{"compound": "the gas-phase dissociative electron attachment e⁻ + GeMe3Et → GeMe2Et⁻ + CH3", "method": "ωB97M-V//ωB97X-D3(BJ)", "remark": "not checked against measurements", "minimum energy thermochemically required for the reaction at 0 K [eV]": 2.18}
{"compound": "dissociative electron ionisation of an isolated AlH(OSiH₃) molecule into Al(OSiH₃)⁺, atomic hydrogen and 2 outgoing electrons", "method": "r²SCAN-D4//ωB97X-D3(BJ)", "remark": "not checked against measurements", "minimum energy thermochemically required for the reaction at 0 K [eV]": 10.34}
{"compound": "reaction Bi(SiH₃)(g) + e⁻ → Bi⁺(g) + SiH₃(g) + 2e⁻", "method": "PBE0-D3(BJ)//ωB97X-D3(BJ)", "remark": "not checked against measurements; an atom's spin-orbit lowering may be too small", "minimum energy thermochemically required for the reaction at 0 K [eV]": 9.40}
{"compound": "the gas-phase dissociative ionization e⁻ + ReO3Cl → ReO2Cl⁺ + O + 2 e⁻", "method": "ωB97M-V//ωB97X-D3(BJ)", "remark": "not checked against measurements", "minimum energy thermochemically required for the reaction at 0 K [eV]": 15.60}
{"compound": "dissociative electron ionisation of an isolated MoSCl₂ molecule into MoCl₂⁺, atomic sulfur and 2 outgoing electrons", "method": "r²SCAN-D4//ωB97X-D3(BJ)", "remark": "not checked against measurements", "minimum energy thermochemically required for the reaction at 0 K [eV]": 13.31}
{"compound": "gas-phase dissociative ionization e⁻ + AlCl3(thf) → AlCl3 + THF⁺ + 2 e⁻", "system": "thf: tetrahydrofuran", "method": "r²SCAN-D4//ωB97X-D3(BJ)", "remark": "not checked against measurements", "minimum energy thermochemically required for the reaction at 0 K [eV]": 10.50}
{"compound": "gas-phase dissociative electron attachment e⁻ + InEtCl → InCl + C2H5⁻", "method": "CCSD(T)//ωB97X-D3(BJ)", "remark": "not checked against measurements", "minimum energy thermochemically required for the reaction at 0 K [eV]": 0.63}
{"compound": "gas-phase dissociative ionization e⁻ + NEt2 → NEt + C2H5⁺ + 2 e⁻", "system": "parent molecule: diethylaminyl radical", "method": "PBE0-D3(BJ)//ωB97X-D3(BJ)", "remark": "not checked against measurements", "minimum energy thermochemically required for the reaction at 0 K [eV]": 11.25}
{"compound": "dissociative electron attachment to gas-phase V(SH)₂ producing V(SH)⁻ and SH", "method": "r²SCAN-D4//ωB97X-D3(BJ)", "remark": "not checked against measurements", "minimum energy thermochemically required for the reaction at 0 K [eV]": 2.62}
{"compound": "the gas-phase dissociative electron attachment e⁻ + EtCOMe → CH3C(O)CH2⁻ + CH3", "system": "parent molecule: 2-butanone", "method": "PBE0-D3(BJ)//ωB97X-D3(BJ)", "remark": "not checked against measurements", "minimum energy thermochemically required for the reaction at 0 K [eV]": 1.87}
{"compound": "production of SH⁻ plus LaCl₂ by dissociative attachment of a free electron to vapor-phase LaCl₂(SH)", "method": "ωB97M-V//ωB97X-D3(BJ)", "remark": "not checked against measurements", "minimum energy thermochemically required for the reaction at 0 K [eV]": 1.79}
{"compound": "gas-phase ion-pair formation e⁻ + CoCp(N2) → Co(N2)⁺ + Cp⁻ + e⁻", "method": "PBE0-D3(BJ)//ωB97X-D3(BJ)", "remark": "not checked against measurements", "minimum energy thermochemically required for the reaction at 0 K [eV]": 8.69}
{"compound": "gas-phase dissociative ionization e⁻ + Se(iPr) → Se + iPr⁺ + 2 e⁻", "method": "CCSD(T)//ωB97X-D3(BJ)", "remark": "not checked against measurements", "minimum energy thermochemically required for the reaction at 0 K [eV]": 9.94}
{"compound": "the gas-phase dissociative ionization e⁻ + Co(SiH3)(CO)3 → Co(SiH3)(CO)2⁺ (rearranged) + CO + 2 e⁻", "method": "PBE0-D3(BJ)//ωB97X-D3(BJ)", "remark": "not checked against measurements; the double hybrid and the other functionals disagree", "minimum energy thermochemically required for the reaction at 0 K [eV]": 8.63}
{"compound": "dissociative electron attachment to gas-phase RhF₂(OH) producing RhF₂⁻ and OH", "method": "PBE0-D3(BJ)//ωB97X-D3(BJ)", "remark": "not checked against measurements", "minimum energy thermochemically required for the reaction at 0 K [eV]": -0.44}
{"compound": "gas-phase dissociative ionization e⁻ + APTES → CH3CH2OSi(CH2CH2CH2)(OCH2CH3)2⁺ (rearranged) + NH2 + 2 e⁻", "system": "parent molecule: (3-aminopropyl)triethoxysilane", "method": "B2GP-PLYP-D3(BJ)//ωB97X-D3(BJ)", "remark": "not checked against measurements", "minimum energy thermochemically required for the reaction at 0 K [eV]": 9.06}